Simulation summary

Within r2SCAN, hexagonal InYEu(11-24) [#194] is found to have a surface energy of 0.9 J/m². monoclinic Bi3SbTe6(1 0 -2) [#11] was studied in r²SCAN+rVV10, where its surface energy equals 0.2 J/m². Within r²SCAN+rVV10, NiAs-type titanium arsenide(10-12) is found to have a surface energy of 1.6 J/m². trigonal Ta3Sr2NaO9(01-11) [#164] was studied in r2SCAN, where its surface energy equals 1.3 J/m². Within r²SCAN+rVV10, the (210) surface of AlSb15Br48 [Cm] is found to have a surface energy of 0.2 J/m². Within r2SCAN, tetragonal CoThSi3(1 0 0) [#107] (no spin) is found to have a surface energy of 1.4 J/m². Within r2SCAN, monoclinic Sc4O(1 0 2) [#10] is found to have a surface energy of 1.2 J/m². Within r2SCAN, orthorhombic Ga3ZnZr3(0 0 1) [#63] is found to have a surface energy of 1.6 J/m². orthorhombic Ga2Rh5As(2 0 1) [#55] was studied in r2SCAN, where its surface energy equals 1.7 J/m². Within r2SCAN, h-zirconium ruthenium phosphide(10-11) is found to have a surface energy of 2.0 J/m². rhombohedral PtAg2F6(01-15) [#148] was studied in r²SCAN+D4, where its surface energy equals 0.3 J/m². trigonal NiGeTeO6(0001) [#163] was studied in r²SCAN+U (remark: may be polar), where its surface energy equals 2.1 J/m².